* Mo(110)-(2×1) with 0.5 ML of O in threefold hollow sites, surface Mo atom (bonded to O and 10 Mo, and to Cl of the adsorbate; 1.1 Å below the adsorbate-free surface's top heavy atom; one of 4 alike) beside reacted HfCl4 (split into Cl3Hf (on Mo and O) and Cl (on Mo)), surface concentration Γ = 0.89 nm⁻²: r²SCAN ΔSCF on r²SCAN+rVV10 geometries (remark: its lab check passed, but had no case like this; other products may be lower) EB(Mo 3d5/2) (EF = 0, calibrated to one experimental line) 227.99 eV, Mo 3d5/2 binding energy shift relative to the substrate peak 0.09 eV, Mo 3d5/2 CLS in the initial-state approximation, relative to the substrate peak 0.27 eV, Mo 3d5/2 XPS shift due to final-state effects, measured from the substrate's own peak -0.18 eV